Calculated properties

When the initial uptake of (cyclopentadienyl)trimethoxohafnium with no inhibitor on Cu(111) (clean) vs. a-SiO2 (4.1 OH nm⁻²) (at 10 Pa precursor) is calculated with transition-state theory on optB88-vdW//r²SCAN+rVV10 (no better than guessing on published processes) (remark: r2SCAN+rVV10 missed its lab check on sticking probabilities; first steps on ideal surfaces, not a film's selectivity; one patch of a glass that a learned potential made; the limits are for a further step that takes 1 s or no time; the slab has a lower form; this approach missed its lab check on selectivity), the lower limit of log10 of the uptake rate on Cu(111) over that on SiO2 (150 °C) is -6.0, the lower limit of log10 of the uptake rate on Cu(111) over that on SiO2 (250 °C) is -8.6, the lower limit of log10 of the uptake rate on Cu(111) over that on SiO2 (350 °C) is -10.4, the upper limit of log10 of the uptake rate on Cu(111) over that on SiO2 (150 °C) is -4.4, the upper limit of log10 of the uptake rate on Cu(111) over that on SiO2 (250 °C) is -5.1 and the upper limit of log10 of the uptake rate on Cu(111) over that on SiO2 (350 °C) is -5.4.